Formula  Symmetry  Case  Functional  Remark  Result
silicon carbide  No. 186  interstitial sodium at a (0001) single Shockley-type stacking fault, (3,1) in Zhdanov notation,, 4H polytype, Zhdanov numbers counted towards the Si face, charge +1  PBEsol on rescaled r2SCAN geometries (VASP)  not checked against measurements; uncertain by about 0.005 eV from the potential step across the fault  segregation energy (on the lowest site near the fault's middle, negative if bound, from the side of the polar fault on which the guest's energy is lower) 0.007 eV
hafnium nitride  No. 225  fluorine on a nitrogen site at a coherent twin boundary on (111) passing through the cation plane  RPBE on r2SCAN geometries  not checked against measurements; the reference site may not be converged  segregation energy (on the site nearest the fault plane, negative if bound) -0.004 eV; segregation energy (on the lowest site near the fault, negative if bound) -0.015 eV
titanium  No. 194  Ga solute atom at an Ti lattice site near the I2 SF on (0001)  r2SCAN meta-GGA  not checked against measurements; this method probably overstates the magnetism  segregation energy (on the site nearest the fault plane, negative if bound) -0.264 eV
rhenium  No. 194  Be solute atom at an Re lattice site near the I2 SF on (0001)  r2SCAN meta-GGA  not checked against measurements; the reference site may not be converged  segregation energy (on the site nearest the fault plane, negative if bound) 0.211 eV; segregation energy (on the lowest site near the fault, negative if bound) 0.028 eV
cadmium selenide  No. 186  In solute atom at an Cd lattice site near the I2 SF on (0001), charge +1  PBEsol on rescaled r2SCAN geometries (VASP)  not checked against measurements; uncertain by about 0.01 eV from the potential step across the fault  segregation energy (on the site nearest the fault plane, negative if bound, from the side of the polar fault on which the guest's energy is lower) 0.025 eV; segregation energy (on the lowest site near the fault, negative if bound, from the side of the polar fault on which the guest's energy is lower) 0.005 eV
Zr_Ir defect 0.8 Å beneath the Si-terminated (011) surface of IrSi  -  axes b < a < c  BEEF-vdW on rescaled rev-vdW-DF2 geometries  the same calculation in rev-vdW-DF2 missed its lab check on pure metals; reference state: a whole plane shifted sideways, so it may depend on the slab's size  segregation energy (from the like site 3.5 Å deep, negative if this site is favored) -0.07 eV
Nb substituting for one Co atom at a depth of 3.0 Å in Co/Si-terminated CoSi(100)  -  -  rev-vdW-DF2  this method missed its lab check on pure metals  segregation energy (from the like site 4.3 Å deep, negative if this site is favored) -0.56 eV
Hf  P63/mmc  Mn on Hf's site at the I2 stacking fault on (0001)  RPBE on r2SCAN geometries  not checked against measurements  segregation energy (on the site nearest the fault plane, negative if bound) -0.063 eV; segregation energy (on the lowest site near the fault, negative if bound) -0.097 eV
substitutional H replacing one Ti atom at a depth of 2.2 Å beneath the TiN(100) surface  -  H sits at the side of the vacancy, whose formation is included  BEEF-vdW on rescaled rev-vdW-DF2 geometries  the same calculation in rev-vdW-DF2 missed its lab check on pure metals; reference state: run without spin, though it may be magnetic  segregation energy (from the like site 4.2 Å deep, negative if this site is favored) -0.56 eV
Ru in place of one Si atom in the top plane of the Si/Ti-terminated Ti5Si3(0001) surface  -  -  RPBE on rescaled rev-vdW-DF2 geometries  the same calculation in rev-vdW-DF2 missed its lab check on pure metals; reference state: run without spin, though it may be magnetic  segregation energy (from the like site 5.1 Å deep, negative if this site is favored) -0.48 eV
niobium  No. 229  Se_Nb at the (112) CTB, after sliding sideways from the ideal structure  RPBE on r2SCAN geometries  not checked against measurements; the reference site may not be converged  segregation energy (on the site nearest the fault plane, negative if bound) -0.169 eV; segregation energy (on the lowest site near the fault, negative if bound) -0.234 eV
rhodium substituting for a single silicon atom 0.6 Å beneath the nickel-terminated (100) surface of delta-Ni2Si  -  axes b < a < c  r2SCAN+rVV10 on rescaled rev-vdW-DF2 geometries  the same calculation in rev-vdW-DF2 missed its lab check on pure metals  segregation energy (from the like site 3.5 Å deep, negative if this site is favored) -0.19 eV